Simulation summary

We ran rVV10 on monoclinic SiSI2 in C2/m, No. 12 (ε = +3% along [010], all other strain components zero) and found that its density of electronic states g(E) within roughly 0.2 eV on either side of the Fermi level is 0.498 states/eV per atom, its ΔE vs. the undeformed cell is 5.647 meV atom⁻¹ and its σ (uniaxial, tension positive) is 1.681 GPa.

We ran revPBE on B2 AlNi in Pm-3m, No. 221 ((001) in-plane biaxial strain of +1.5%, no out-of-plane cell relaxation) and found that its density of electronic states g(E) within roughly 0.2 eV on either side of the Fermi level is 0.449 states/eV per atom, its Fermi velocity averaged over the Fermi surface is 7.002 10⁵ m/s, its ΔE vs. the undeformed cell is 5.215 meV atom⁻¹ and its average in-plane stress (tensile positive) is 4.523 GPa.

When hexagonal MoTiN2 in P-6m2, No. 187 (biaxial ε_∥ = -0.5%, (0001) plane) is calculated with PBEsol, the density of electronic states g(E) within roughly 0.2 eV on either side of the Fermi level is 0.515 states/eV per atom, the ΔE vs. the undeformed cell is 0.680 meV atom⁻¹ and the average in-plane stress (tensile positive) is -2.064 GPa.

We ran r2SCAN+D3(BJ) on monoclinic ordered Ta0.4Nb0.6As in C2/m, No. 12 (pressure: 12 GPa) (remark: doubtful: the cells may differ in a second way, such as a distortion that only some of them made, so their differences needn't come from the stated change) and found that its density of electronic states g(E) within roughly 0.2 eV on either side of the Fermi level is 0.361 states/eV per atom.